Computed values

Crystal & Space group & System & Functional & Orientationally averaged effective hole mass (harmonic average) [m₀] \\
\hline
monoclinic Ba2BiSbO6 & Cm, #8 & 2/2 superlattice & DFT-PBEsol & 1.030 \\